Formula  Space group  System  Theory  Remark  Result  experiment
SnPb$_{4}$Te$_{5}$(100) slab  I4/mmm, tetragonal  9.1 Å thick layer  HSEsol  -  calculated E$_{g}$^dir 1.088 eV  Pb0.8Sn0.2Te (alloy, Fm-3m): band gap = 0.21 eV (300 K, p-type, near-surface region, from extrapolation of capacitance curve, electrolyte capacitance-voltage)
AlB2-type Zn$_{2}$Sc  -  neutral zinc vacancy, cell size N$_{atoms}$ = 36  r²SCAN  -  average outward movement of the atoms coordinating the defect site 0.010 Å; largest atomic shift in the host crystal 0.216 Å  -
cesium hexafluorobromate  R$\bar{3}$m, rhombohedral  -  HSE  -  calculated largest energy gap near the Fermi level 5.000 eV; calculated E$_{LUMO}$ − E$_{HOMO}$ 5.000 eV  -
Ni$_{2}$Cu$_{3}$CoMn$_{2}$  Fmmm, orthorhombic  -  GGA-PBEsol  -  magnetic moment 1.07 μ_B/atom  -
Zr2RuPd  P4/mmm  -  GGA-PBEsol  -  volume 17.5 Å³/atom  -
PtY$_{3}$Mg$_{3}$Si$_{2}$  P$\bar{6}$2m, hexagonal  -  rev-vdW-DF2  -  DOS within ~0.4 eV of E$_{F}$ 0.406 states/eV per atom  -
Sc4AuSe3  P2/c  -  DFT-LDA  -  DOS within ~0.4 eV of E$_{F}$ 0.577 states/eV per atom  -
TiRb$_{2}$Cl$_{4}$Br$_{2}$  I4/mmm, tetragonal  substitutional selenium impurity at the chlorine site, sublattice concentration 1/16  r²SCAN  -  total magnetic moment per cell 1 μ_B; max. atomic spin moment m$_{s}$ 0.533 μ_B  -
Ga$_{2}$Mo$_{2}$Ti(101) slab  P4/mbm, tetragonal  9.1 Å thick layer  DFT-LDA  doubtful: the cells may differ in a second way, such as a distortion that only some of them made, so their differences needn't come from the stated change  DOS within ~0.2 eV of E$_{F}$ 0.681 states/eV per atom  -
Ga$_{2}$ZnMn$_{5}$(100) slab  I4/mmm, tetragonal  3.8 Å thick layer  HSE12  doubtful: the cells may be in different spin or electronic states, so their differences needn't come from the stated change  E$_{vac}$ − E$_{F}$ 4.07 eV  -
chromium disulfide  R3m, rhombohedral  2D sheet, 3 layers thick  r2SCAN+D3(BJ)  -  mean nearest-neighbour (NN) spacing 2.275 Å; geometric thickness (center to center of the outermost atoms) 15.06 Å; mean spacing of neighbouring layers 6.074 Å  -
Sn$_{2}$GaSb(110) slab  I$\bar{4}$2d, tetragonal  6.7 Å thick layer  HSE  doubtful: it includes the strain energy of another functional's geometry  surface formation energy 0.57 J/m2  -